Calculated properties

Task: estimate the r²SCAN result for hexagonal ZnO (P63mc) with Al substituting for 2.78% of the Zn atoms (1.2×10²¹ cm⁻³) (periodically doped with neutral impurities, r2SCAN cell parameters from before doping, excluding SOC) (remark: not checked against measurements).
Answer: Fermi level above the conduction band edge 1.205 eV

Task: estimate the LAK on r2SCAN geometries result for P42/mnm SnO2 with [Br_O] = 1.7×10²¹ cm⁻³ (3.12% of O sites) (periodic array of neutral dopants, at the undoped r2SCAN lattice, site symmetry m, no spin-orbit coupling) (remark: not checked against measurements; another form is close in energy, and other methods may prefer it).
Answer: Fermi level above the conduction band edge (undoped host with as many electrons in jellium) 1.542 eV

Q: What does HSE06 on r2SCAN geometries give for Sb-doped SiGe (F-43m, 8.7×10²⁰ cm⁻³, 3.7% of Si sites substituted) (long-range-ordered alloy, regularly spaced neutral dopants, constrained to the pristine r2SCAN cell, no SO coupling) (remark: not checked against measurements)?
A: The Fermi level above the conduction band edge (undoped host with as many electrons in jellium) is 0.269 eV.

Task: estimate the r²SCAN result for Br-doped β-Ga2O3 (C2/m, 5.56% of O sites substituted, 3.2×10²¹ cm⁻³) (periodic array of neutral dopants, site beside 3 Ga (1 of them tetrahedral), at the undoped r2SCAN lattice, no spin-orbit coupling) (remark: not checked against measurements; forms that distort the whole host were lower).
Answer: Fermi level above the conduction band edge 1.757 eV

Q: What does HSE06 on r2SCAN geometries give for H-doped β-Ga2O3 (C2/m, 2.78% of O sites substituted, 1.6×10²¹ cm⁻³) (ordered array of neutral impurities, 3 nearest-neighbor Ga of which 1 tetrahedral, pure host's r2SCAN lattice, local symmetry Cs, spin-orbit coupling neglected) (remark: not checked against measurements; another form is close in energy, and other methods may prefer it)?
A: The Fermi level above the conduction band edge (undoped host with as many electrons in jellium) is 1.434 eV.

Task: estimate the r²SCAN result for GaN (space group P63mc) with 2.08% Si occupancy of the Ga sites (9.2×10²⁰ Si atoms per cm³) (periodically doped with neutral impurities, r2SCAN cell parameters from before doping, excluding SOC) (remark: not checked against measurements).
Answer: Fermi level above the conduction band edge (undoped host with as many electrons in jellium) 1.177 eV

Task: estimate the r²SCAN result for R3m-phase InGaZnO4 doped on the In site at Si/(Si + In) = 25 at.% (3.1×10²¹ Si atoms/cm³) (crystal with separate Ga and Zn layers, neutral dopants in a periodic supercell, undoped r2SCAN lattice parameters, without SOC) (remark: not checked against measurements).
Answer: Fermi level above the conduction band edge (undoped host with as many electrons in rigid bands) 1.979 eV and density of states at the Fermi level (undoped host with as many electrons in rigid bands) 3.4e+21 per eV per cm³

Task: estimate the TASK on r2SCAN geometries result for Si-doped InAs (F-43m, 5.6×10²⁰ cm⁻³, 3.12% of In sites substituted) (periodic doping, neutral charge state, lattice vectors held at pristine r2SCAN+rVV10 values, SOC off) (remark: not checked against measurements; the Fermi level is uncertain; the sampled k-points may miss some valleys).
Answer: Fermi level above the conduction band edge 1.256 eV

Task: estimate the r²SCAN result for InAs (F-43m) with Se on 1.56% of the As sites (2.8×10²⁰ cm⁻³) (periodic array of neutral dopants, at the undoped r2SCAN+rVV10 lattice, no spin-orbit coupling) (remark: not checked against measurements; the sampled k-points may miss some valleys).
Answer: Fermi level above the conduction band edge (undoped host with as many electrons in jellium) 1.201 eV

Q: What does LAK on r2SCAN geometries give for heavily phosphorus-doped 4H-SiC (P6_3mc) with 0.781% silicon-site substitution (3.8×10²⁰ cm⁻³) (periodically repeated neutral dopants, k site coordinated by 4 C, r2SCAN lattice constants of the pristine host, site symmetry 3m, no SOC) (remark: not checked against measurements; another form is close in energy, and other methods may prefer it)?
A: The Fermi level above the conduction band edge (undoped host with as many electrons in jellium) is 0.207 eV.

Q: What does TASK on r2SCAN geometries give for ZnO (P63mc) with Zr on 2.08% of the Zn sites (8.8×10²⁰ cm⁻³) (periodic array of neutral dopants, at the undoped r2SCAN lattice, no spin-orbit coupling) (remark: not checked against measurements)?
A: The Fermi level above the conduction band edge is 1.383 eV.

Q: What does LAK on r2SCAN geometries give for bulk Ge (Fd-3m) containing As_Ge defects at a site fraction of 0.463% (2.0×10²⁰ cm⁻³) (non-SOC calculation, ordered array of neutral impurities, host at its undoped r2SCAN lattice constants, conduction band edge defined at L) (remark: not checked against measurements; the sampled k-points may miss some valleys)?
A: The Fermi level above the conduction band edge is 0.178 eV.

Task: estimate the TASK on r2SCAN geometries result for Ge (Fd-3m) with P on 0.781% of the Ge sites (3.4×10²⁰ cm⁻³) (periodic array of neutral dopants, at the undoped r2SCAN lattice, no spin-orbit coupling, conduction band edge taken at L) (remark: not checked against measurements).
Answer: Fermi level above the conduction band edge (undoped host with as many electrons in rigid bands) 0.275 eV and density of states at the Fermi level (undoped host with as many electrons in rigid bands) 2e+21 per eV per cm³

Task: estimate the LAK on r2SCAN geometries result for R3m-phase InGaZnO4 doped on the Zn site at Hf/(Hf + Zn) = 11.1 at.% (1.4×10²¹ Hf atoms/cm³) (crystal with separate Ga and Zn layers, neutral dopants in a periodic supercell, undoped r2SCAN lattice parameters, without SOC) (remark: not checked against measurements).
Answer: Fermi level above the conduction band edge 1.806 eV

Task: estimate the HSE06 on r2SCAN geometries result for GaN (P63mc) with O on 2.78% of the N sites (1.2×10²¹ cm⁻³) (periodic array of neutral dopants, at the undoped r2SCAN lattice, no spin-orbit coupling) (remark: not checked against measurements).
Answer: Fermi level above the conduction band edge 1.312 eV

Task: estimate the r²SCAN result for Te-doped InAs (F-43m, 2.8×10²⁰ cm⁻³, 1.56% of As sites substituted) (periodic doping, neutral charge state, lattice vectors held at pristine r2SCAN+rVV10 values, SOC off) (remark: not checked against measurements; the sampled k-points may miss some valleys).
Answer: Fermi level above the conduction band edge 1.190 eV